Simulation summary

DFT (r2SCAN) run on antifluorite K2O (space group Fm-3m), (111) surface finished: ionization energy = 2.0 eV
DFT (r2SCAN) run on Tb2TiAl9 (space group P4/mmm, #123) finished: root-mean-square Fermi velocity = 7.71 10⁵ m/s, plasma frequency along a = 4.98 eV, plasma frequency along b = 4.98 eV, plasma frequency along c = 4.68 eV
DFT (r2SCAN) run on Sc16Co24NiIr7 (space group C2/m) finished: density = 8.56 g/cm³, energy above competing phases = 26 meV/atom, cohesive energy = 5.31 eV/atom, states at Fermi level = 0.49 per eV per atom
DFT (r2SCAN) run on (10-10) La5Ge3 surface (space group P63/mcm, #193) finished: surface energy = 0.9 J/m²
DFT (r2SCAN) run on CoIn8V7O32 (space group Fmm2, #42) finished: volume = 14 Å³ per atom
r²SCAN+rVV10 run on Bi8HgCd7Se20 (space group P3m1), no spin finished: density = 7.47 g/cm³, cohesive energy = 2.87 eV/atom
hybrid DFT (HSE06) run on Sr5Sb2O2 (space group Ima2, #46) finished: computed least direct gap = 2.04 eV
r²SCAN, against HSE06's band edges run on Ti3SnO8 (space group Immm, #71), substitutional Al impurity at the Ti site finished: defect's donor level, below the conduction-band bottom = 3.00 eV, defect's deepest level, from the nearer band edge = 0.38 eV, defect's acceptor level, above the valence-band top = 0.38 eV